Simulation summary

Crystal, Symmetry, System, Method, Theoretical bandgap energy [eV]
Cl1 O6 Pt1 Rb1, #149, uniaxial strain ε = +0.5% along [0001], r2SCAN+rVV10, 2.17
lithium hydrogen selenide, #9, -, DFT-PBEsol, 2.61
Se1 Te2 Zn3, #9, -, DSH, 2.67
C2 Mo3 N2 Zr1, #47, with the lattice vectors of ZrNb3C2N2, DFT-PBEsol, 0.00
Cd1 Se1 Te1 Zn1, #160, -0.8% isotropic strain within the (10-10) plane, hybrid DFT (HSE06), 1.62
In1 Mg1 Zr2, #65, -, HISS, 0.00